First-principles data

## Zn2PBr, sheet, 180°-twisted bilayer, Br-on-P stacking
RPBE results
remark: doubtful
E_vac − E_VBM: 4.2 eV

## WSTe, sheet
PBE+D3(BJ) results
remark: doubtful
E_vac − E_VBM: 4.4 eV

## NiBr2, sheet, double layer, interlayer rotation 180°, Br over a subsurface Br site
LDA results
E_vac − E_VBM: 6.0 eV

## MoSSe, sheet, 180°-twisted bilayer, S-on-Mo stacking
LDA results
remark: doubtful
E_vac − E_VBM: 4.8 eV

## ordered In0.5Ga0.5S, sheet
PBE+D3(BJ) results
remark: doubtful
E_vac − E_VBM: 6.2 eV

## ordered In0.5Ga0.5Se0.5Te0.5, sheet, bilayer, parallel stacking, Te over In
optB88-vdW results
remark: doubtful
E_vac − E_VBM: 5.9 eV

## SnSSe, sheet, 180°-twisted bilayer, Se-on-S stacking
rev-vdW-DF2 results
remark: doubtful
E_vac − E_VBM: 6.6 eV

## WTe2, sheet, 180°-twisted bilayer with Te in the hollow position
TPSS results
E_vac − E_VBM: 4.7 eV

## Bi2Te2S, sheet, two layers, parallel, Te over Te
HSE06@PBE results
E_vac − E_VBM: 5.5 eV

## Bi2S3, sheet, bilayer, parallel stacking, S over Bi
SCAN results
E_vac − E_VBM: 6.4 eV

## MoS2, sheet
HSEsol results
E_vac − E_VBM: 6.4 eV

## GeC, sheet
HSE results
E_vac − E_VBM: 5.3 eV